Q: What does DFT (r2SCAN) give for a vanadium-on-niobium substitution (next to 7 Mo and 1 Nb) in cubic Mo7Nb9 in Pm-3m (substitution level 1/18)?
A: The lattice parameter a is 6.437 Å, the ⟨d⟩ from the doped site to its 8 NNs is 2.756 Å and the ΔV/V (per-atom volumes) is -0.829 %.

Task: estimate the DFT-PBEsol result for Sr2ZnAsBi in Cmc21.
Answer: lattice parameter a 4.446 Å, lattice constant b 18.50 Å, cell length c 7.305 Å, theoretical density 5.799 g/cm3, average nearest-neighbor distance 2.779 Å and average distance d_avg from Bi to the 2 nearest atoms 2.697 Å

Task: estimate the DFT (r2SCAN) result for As substituting for Si in CaRh2GaSi in I4mm (1 in 5).
Answer: lattice parameter a 4.151 Å, cell length c 10.14 Å, ⟨d⟩ from the doped site to its 5 NNs 2.454 Å and ΔV/V (per-atom volumes) 0.600 %

Q: What does DFT (r2SCAN) give for tetragonal Ta3Si2 in P4/mbm?
A: The lattice parameter a is 6.679 Å and the cell length c is 3.500 Å.

Q: What does DFT-PBEsol give for Cd substituting for Ag (site 1 of 3) in Ti2Co5Ag3 in P3m1 (16.7% Cd)?
A: The lattice parameter a is 2.663 Å, the cell length c is 22.12 Å, the ⟨d⟩ from the doped site to its 12 NNs is 2.722 Å and the ΔV/V (per-atom volumes) is 0.828 %.

Task: estimate the DFT (r2SCAN) result for orthorhombic AlSc2Si2 in Immm.
Answer: lattice parameter a 3.930 Å, lattice constant b 5.518 Å and cell length c 8.066 Å

Task: estimate the DFT (r2SCAN) result for the point defect Cr(Al) in AlZr3C2 MAX phase (substitution level 1/6).
Answer: lattice parameter a 3.334 Å, cell length c 19.98 Å, ⟨d⟩ from the doped site to its 12 NNs 3.217 Å and ΔV/V (per-atom volumes) 0.179 %

Q: What does DFT-PBEsol give for Au6In3Sb2 in P21/c?
A: The lattice parameter a is 6.351 Å, the lattice constant b is 7.508 Å, the cell length c is 9.853 Å, the theoretical density is 12.51 g/cm3, the average nearest-neighbor distance is 2.751 Å and the conventional unit-cell parameter β is 90.43 °.

Task: estimate the DFT-PBEsol result for the point defect Pt(Ir) in tetragonal Ni2Ir in I4/mmm (x_Pt = 20%).
Answer: lattice parameter a 2.622 Å, cell length c 10.28 Å, ⟨d⟩ from the doped site to its 12 NNs 2.594 Å and ΔV/V (per-atom volumes) 0.502 %

Task: estimate the DFT (r2SCAN) result for Mo substituting for W in WZnAl2 in I-4m2 (1 in 9).
Answer: lattice parameter a 3.701 Å, cell length c 8.462 Å, ⟨d⟩ from the doped site to its 12 NNs 2.746 Å and ΔV/V (per-atom volumes) -0.011 %

Task: estimate the DFT (r2SCAN) result for Ca substituting for Mo in MoAs2 in C2/m (1 in 12).
Answer: lattice parameter a 9.170 Å, lattice constant b 3.351 Å, cell length c 7.785 Å, ⟨d⟩ from the doped site to its 11 NNs 2.921 Å and ΔV/V (per-atom volumes) 2.548 %

Q: What does DFT (r2SCAN) give for the point defect O(N) (site 1 of 8) in monoclinic Al2Ga5InN8 in Cm (substitution level 1/16)?
A: The lattice parameter a is 21.66 Å, the lattice constant b is 3.209 Å, the cell length c is 5.585 Å, the ⟨d⟩ from the doped site to its 4 NNs is 2.046 Å and the ΔV/V (per-atom volumes) is 0.995 %.

Q: What does DFT (r2SCAN) give for orthorhombic SnSi3CGe3 in Pmm2?
A: The lattice parameter a is 3.766 Å, the lattice constant b is 7.701 Å and the cell length c is 5.348 Å.

Task: estimate the DFT (r2SCAN) result for the point defect Pt(Co) (site 5 of 8) in trigonal AgNiCo8 in P3m1 (x_Pt = 4.17%).
Answer: lattice parameter a 2.543 Å, cell length c 20.70 Å, ⟨d⟩ from the doped site to its 12 NNs 2.547 Å and ΔV/V (per-atom volumes) 1.649 %

Task: estimate the DFT (r2SCAN) result for monoclinic Pt3CaP in C2/m.
Answer: lattice parameter a 8.037 Å, lattice constant b 8.037 Å and cell length c 5.446 Å

Task: estimate the DFT (r2SCAN) result for trigonal Co4Ru3Ge2Si2 in P3m1.
Answer: lattice parameter a 3.951 Å and cell length c 10.55 Å